[SevenNet-0 (machine-learned potential)] Al3AgCo2 (P3m1, no. 156): lowest optical phonon at the zone centre (negative if imaginary) = 53.64 cm⁻¹